| crystal | system | theory | remark | min. d(H–Hf), adsorbate H to surface Hf [Å] | shortest donor-H-to-acceptor distance in O-H···N hydrogen bonds from the surface [Å] | largest change in Si-N bond length on adsorption [Å] | largest change in C-N bond length on adsorption [Å] | largest change in Si-H bond length on adsorption [Å] |
|---|---|---|---|---|---|---|---|---|
| SiH(NMe2)3 adsorbed on amorphous HfO2 with 6.7 OH per nm² | molecular adsorption, coverage 0.84 nm⁻² | r²SCAN+rVV10 | one small patch, and a learned potential made the glass | 2.42 | 1.91 | 0.037 | 0.023 | 0.013 |